First-principles data

With DFT (r2SCAN), we obtain for KZn2ScS4 [P-3m1, no. 164] a calculated density of 3.34 g/cm3, a decomposition energy (negative if stable) of 17 meV/atom and a cohesive energy of 3.95 eV atom⁻¹.